compound & case & method & remark & result \\
\hline
amorphous Al2O3 with 7.2 F per nm² & O atom (bonded to Ru; one of 3 alike) of intact adsorbed RuO4, coverage 0.90 per nm² & r2SCAN+rVV10 & one small patch, and a learned potential made the glass; the surface is metastable, as it has a lower form & oxygen–ruthenium bond length 1.67 Å; vertical distance above the highest heavy atom of the adsorbate-free surface 1.6 Å \\
hydroxylated monoclinic HfO2(001), with 7.6 bridging OH per nm² & O atom (bonded to Ru, and to Hf of the surface) of intact adsorbed RuO4, coverage 0.95 per nm² & r2SCAN+rVV10 & - & oxygen–ruthenium bond length 1.72 Å; O(adsorbate)-Hf(surface) bond distance 2.38 Å; vertical distance above the highest heavy atom of the adsorbate-free surface 1.1 Å \\